Simulation summary

Cu2MoO6 (P42/mnm) | r2SCAN+U | calculated least direct gap 0.64 eV